| Formula | Space group | Case | Method | Formation energy [eV/atom] |
|---|---|---|---|---|
| MoRh$_{2}$Ga | I4/mmm, tetragonal | - | PBEsol | -0.33 |
| RuPtCoNi2Al3 | R3m | 1 + 1 superlattice | PBEsol | -0.52 |